First-principles data

K<sub>2</sub>NaYBr<sub>6</sub> [No. 14] was studied in r2SCAN+rVV10, where its formation energy from the elements equals -2.0 eV per atom.

Within r2SCAN+rVV10, Na<sub>3</sub>CeSb<sub>3</sub>Se<sub>8</sub> [No. 166] is found to have a sodium electric field gradient (V<sub>zz</sub>) of -0.153 ×10²¹ V/m², a η<sub>Q</sub>(Na) of 0.30, an absolute value of the nuclear quadrupole coupling constant of sodium of 0.384 MHz, a highest-frequency Na NQR line of 0.195 MHz, an antimony electric field gradient (V<sub>zz</sub>) of -2.02 ×10²¹ V/m² and a η<sub>Q</sub>(Sb) of 0.41.

Within r2SCAN, FeNi<sub>9</sub>Pt<sub>2</sub> [No. 123] is found to have an absolute local spin moment on Fe including SOC of 3.17 Bohr magnetons, an absolute local spin moment on Ni including SOC of 0.86 Bohr magnetons, an absolute local spin moment on Pt including SOC of 0.33 Bohr magnetons and a total spin magnetic moment with spin-orbit coupling of 10.81 μB per formula unit.

Within HSE06, Na2LiBiCl6 [R3] is found to have a calculated smallest valence-to-conduction band separation at the same k-point of 5.08 eV, a calculated band gap including spin-orbit coupling of 3.78 eV and a calculated E<sub>g</sub>^dir (with SOC) of 3.96 eV.

Within r2SCAN+U, Ca<sub>2</sub>MnF<sub>6</sub> [No. 136] is found to have a Mn–F nearest-neighbor distance of 2.13 angstrom and a Ca–F nearest-neighbor distance of 2.24 angstrom.

Within r2SCAN, ZnIn<sub>2</sub>Ga<sub>2</sub> [No. 166] is found to have an occupation n_4s per Ga atom of 1.5, an occupied Ga 4s band centre relative to E<sub>F</sub> of -5.39 eV, an occupation n_4p per Ga atom of 2.1 and an occupied Ga 4p band centre relative to E<sub>F</sub> of -3.72 eV.

CsLa(CO<sub>3</sub>)<sub>2</sub> [No. 15] was studied in r2SCAN, where its elastic modulus c<sub>46</sub> equals -1.1 GPa.

Within r2SCAN, NaLiY<sub>2</sub>F<sub>8</sub> [No. 63] is found to have an avg. Bader vol. (Na) of 8.3 Å³, an avg. Bader vol. (Li) of 3.2 Å³, an avg. Bader vol. (Y) of 11.6 Å³ and an avg. Bader vol. (F) of 14.6 Å³.

Ba3Si6O12N2 [P-3] was studied in r2SCAN, where its electron band mass equals 0.53 mₑ.

Within r2SCAN+rVV10, C12H10Br2N2Zn [P-1] is found to have an effective mass of holes at 2° to the a-axis of 4.5 mₑ, an effective hole mass at 31 degrees from the direction perpendicular to the a–c plane of 8.4 mₑ and a hole mass 7° off [011] of 30 mₑ.

Sr<sub>2</sub>Cu<sub>2</sub>Ag [No. 71] was studied in r2SCAN, where its ⟨q<sub>Bader</sub>⟩(Sr) equals 1.25 e, its ⟨q<sub>Bader</sub>⟩(Cu) equals -0.78 e and its ⟨q<sub>Bader</sub>⟩(Ag) equals -0.94 e.

Within r2SCAN, ScNiCuAl [F-43m] is found to have an interband contribution to ε<sub>2</sub> at 0.5 eV of 60, an interband contribution to ε<sub>2</sub> at 0.75 eV of 34, an interband contribution to ε<sub>2</sub> at 1 eV of 40, an interband contribution to ε<sub>2</sub> at 1.25 eV of 28, an interband contribution to ε<sub>2</sub> at 1.5 eV of 15 and an interband contribution to ε<sub>2</sub> at 2 eV of 11.